r²SCAN predicts that Sr$_{7}$Au$_{3}$ (space group P6$_{3}$mc) has a density ρ of 5.19 g/cc, a formation energy ΔE$_{cp}$ relative to the most competing phases of -1 meV atom⁻¹, a cohesive energy (E$_{coh}$) of 2.82 eV/atom and a N(E$_{F}$) of 0.70 per eV per atom. r²SCAN gives RbNbS3 (space group Cmc21) a density ρ of 3.11 g/cc, a formation energy ΔE$_{cp}$ relative to the most competing phases of 9 meV atom⁻¹ and a cohesive energy (E$_{coh}$) of 4.50 eV/atom. r²SCAN gives TiVC$_{2}$ (space group R$\bar{3}$m) a density ρ of 5.36 g/cc, a formation energy ΔE$_{cp}$ relative to the most competing phases of 26 meV atom⁻¹ and a N(E$_{F}$) of 0.40 per eV per atom. r²SCAN predicts that PtSi$_{3}$P$_{2}$ (space group P1) has a density ρ of 5.51 g/cc, a formation energy ΔE$_{cp}$ relative to the most competing phases of -61 meV atom⁻¹ and a cohesive energy (E$_{coh}$) of 4.87 eV/atom. r²SCAN gives ScCuSi (space group P$\bar{6}$2m) a density ρ of 4.90 g/cc, a formation energy ΔE$_{cp}$ relative to the most competing phases of -46 meV atom⁻¹, a cohesive energy (E$_{coh}$) of 4.89 eV/atom and a N(E$_{F}$) of 0.16 per eV per atom. In experiments on it, the density is 4.85 g/cm³ (Fe2P type, X-ray density, X-ray powder diffraction). r²SCAN+rVV10 gives RbLiHgTe2 (space group I-4m2) a density ρ of 5.77 g/cc, a formation energy ΔE$_{cp}$ relative to the most competing phases of -32 meV atom⁻¹ and a cohesive energy (E$_{coh}$) of 2.52 eV/atom. r²SCAN+rVV10 predicts that Sc$_{5}$GeS$_{5}$ (space group C2/m) has a density ρ of 3.52 g/cc, a formation energy ΔE$_{cp}$ relative to the most competing phases of 11 meV atom⁻¹, a cohesive energy (E$_{coh}$) of 5.69 eV/atom and a N(E$_{F}$) of 0.20 per eV per atom. r²SCAN gives Pd$_{5}$SnSe$_{2}$ (space group I4/mmm) a density ρ of 8.97 g/cc, a formation energy ΔE$_{cp}$ relative to the most competing phases of 29 meV atom⁻¹, a cohesive energy (E$_{coh}$) of 4.02 eV/atom and a N(E$_{F}$) of 0.40 per eV per atom.